Calculations on CrTi$_{2}$F$_{9}$ (space group C2, No. 5) with r2SCAN+U (remark: not an altermagnet) yield a maximum spin polarization of the current over all directions of 0.00 %, a maximal altermagnetic spin-splitting energy of 0.00 eV and a mean altermagnetic band splitting of 0.000 eV. With r2SCAN+U, we obtain for FeTiO$_{3}$ (space group P$\bar{1}$, No. 2) (remark: not an altermagnet) a maximum spin polarization of the current over all directions of 0.00 %, a maximal altermagnetic spin-splitting energy of 0.00 eV and a mean altermagnetic band splitting of 0.000 eV.